## lithium niobium sulfide (LiNbS2) (space group No. 187)
PBEsol results
remark: doubtful
average ε∞: 11.72
polarization-averaged long-wavelength refractive index: 3.424

## strontium ruthenium aluminum oxide (Sr2RuAlO6) (space group No. 225), +2% biaxial strain in the (001) plane
rSCAN results
remark: not the ground state
highest spin magnetic moment among all atomic sites: 1.983 μB

## intermetallic Ba2Zn2Sn (space group No. 15), on the lattice of Ba2Au2Sn
PBEsol results
theoretical E_gap: 0.00 eV

## FeWO4Cl (space group No. 59), spins up-down-up-down
HSE06 results
theoretical E_gap: 3.55 eV

## palladium platinum germanide (PdPtGe) (space group No. 186)
PBEsol results
theoretical E_gap: 0.00 eV

## sodium scandium chloride (Na3ScCl6) (space group No. 146), on the lattice of Na3LuCl6
PBEsol+SOC results
remark: doubtful
harmonic mean of the directional hole effective masses: 5.288 m0

## Mn3MoO6 (space group R-3)
r2SCAN results
remark: doubtful: the gap is so narrow that the bands may be inverted
electron band mass: 0.77 m0

## rubidium calcium tin telluride (Rb2CaSnTe4) (space group No. 121)
r2SCAN results
K0: 16 GPa